With GW (G0W0@PBEsol), we obtain for the (11-20) surface of CaAg2Se2 (space group P-3m1) (6.4 Å film) a calculated band gap of 2.1 eV.

Calculations on HgK2Cs2Sb2 (space group R-3m) with TM yield a mean electron effective mass of 0.27 m_e.

With LDA, we obtain for neutral V_Mo (site 4 of 4) in ordered MoS1.75Te0.25 (space group P3m1) (36-atom supercell, referenced to the pure elements) (remark: doubtful: it includes the strain energy of another functional's geometry) a formation energy of 3.8 eV.

Calculations on the (11-20) surface plane of Ni2PdCo (space group R3m) (thickness t = 7.7 Å) with EAM (force field) yield a surface energy of 1.8 J/m2.

With MACE-MPA-0+D3(BJ) (machine-learned potential), we obtain for the (11-20) surface of KZn4P3 (space group R-3m) (10.0 Å film) a surface energy of 0.8 J/m2.

Calculations on ordered Ba0.75Ca0.25MgBi2 (space group I4mm) with PBEsol yield a formation energy of -0.6 eV/atom.

With SCAN+rVV10, we obtain for SrIr2Si2 (space group P4/nmm) a density of states within about 0.2 eV of the Fermi level of 0.433 states/eV per atom.

With PBEsol, we obtain for neutral V_W in ordered W0.125Mo0.875 (space group P4/mmm) (32-atom cell, W-rich growth conditions) (remark: doubtful) a formation energy of 3.0 eV.